Simulation summary

Formula & Space group & Theory & Spectral width of the indefinite-permittivity range [eV] & Average interband contribution to Im(ε) in the 800–2500 nm range \\
\hline
tetragonal CrRh2Ru & I4/mmm & r2SCAN & 0.00 & 76 \\
orthorhombic In3Pd4Y2 & Cmce & r2SCAN & 0.00 & 40 \\
Sc4Pt3Au & R-3m & r2SCAN & 0.00 & 18 \\
orthorhombic CaPdSr & Pnma & r2SCAN & 0.00 & 33 \\
rhombohedral CoFe6Pt & R-3m & r2SCAN & 0.00 & 41 \\
hexagonal AuBiC2Ti4 & P-6m2 & r2SCAN & 0.00 & 46 \\
tetragonal BiGa3Pt4Sr2 & P-4m2 & r2SCAN & 0.00 & 42 \\
hexagonal C2GeSV4 & P-6m2 & r2SCAN & 0.00 & 50 \\